DFT results

MgHgZn2Se4 in I-42m by r2SCAN+rVV10 and r2SCAN (remark: signs depend on the cell's orientation) -> piezoelectric strain coefficient (d14) 8.7 pC/N, piezoelectric strain coefficient (d36) 4.3 pC/N
half-Heusler BiPdSc by DFT (r2SCAN) (remark: signs depend on the cell's orientation) -> piezoelectric strain coefficient (d14) 3.3 pC/N